## alpha-GaN, defect pair of a substitutional calcium impurity at the gallium site and a substitutional scandium impurity at the gallium site (Ca_Ga–Sc_Ga), charge 0, spin 1/2, about C1 symmetry, nucleus: Sc with 4 N at 2.01 to 2.08 Å, part of the defect, 4.9 Å from the atom with the most spin
hybrid DFT (HSE06) results
remark: transition-metal guests' couplings missed their lab check
⁴⁵Sc HFC principal component Aii (smallest by absolute value): -0.08 MHz
⁴⁵Sc A-tensor principal component of intermediate magnitude: 0.20 MHz
⁴⁵Sc A-tensor principal component of largest magnitude: -0.28 MHz
core contribution to the ⁴⁵Sc Fermi contact term: -0.01 MHz

## 4H-SiC, defect pair of a substitutional scandium impurity at the silicon site and a substitutional scandium impurity at the silicon site (Sc_Si–Sc_Si), 4H polytype, charge -1, spin 1/2, on the quasi-cubic site of Si and the quasi-cubic site of Si, about C1 symmetry, nucleus: Sc with 4 C at 2.09 to 2.14 Å, part of the defect, 2.09 Å from the atom with the most spin
hybrid DFT (HSE06) results
remark: transition-metal guests' couplings missed their lab check
⁴⁵Sc HFC principal component Aii (smallest by absolute value): 0.08 MHz
⁴⁵Sc A-tensor principal component of intermediate magnitude: 7.52 MHz
⁴⁵Sc A-tensor principal component of largest magnitude: 88.9 MHz
core contribution to the ⁴⁵Sc Fermi contact term: -13.0 MHz

## cubic diamond (C), substitutional scandium atom (Sc_C), charge 0, spin 1/2, about Cs symmetry, nucleus: Sc with 12 C at 1.86 to 2.64 Å, part of the defect, 1.86 Å from the atom with the most spin
hybrid DFT (HSE06) results
remark: transition-metal guests' couplings missed their lab check; the orbital term is left out, and may be large
⁴⁵Sc HFC principal component Aii (smallest by absolute value): -64.9 MHz
⁴⁵Sc A-tensor principal component of intermediate magnitude: -91.5 MHz
⁴⁵Sc A-tensor principal component of largest magnitude: 120 MHz
core contribution to the ⁴⁵Sc Fermi contact term: -24.8 MHz